First-principles data

crystal, space group, theory, remark, result
Mn4Sb2AsP, P-3m1, SevenNet-0 (machine-learned potential), -, polycrystalline shear modulus in the Voigt-Reuss-Hill approximation 25.29 GPa; modulus of elasticity (Hill average) 68.34 GPa; C11 129.6 GPa; C12 94.63 GPa; C13 55.74 GPa; C33 74.97 GPa
Ca3Mg6BiSb2As3, P31m, GGA-PBEsol, doubtful, effective mass of electrons 0.33 mₑ
AgAlSe2O8, C2/m, r²SCAN, -, E_form -1.19 eV per atom
PbCrF6, Fm-3m, HSE12s, -, magnetization M 0.25 μB/atom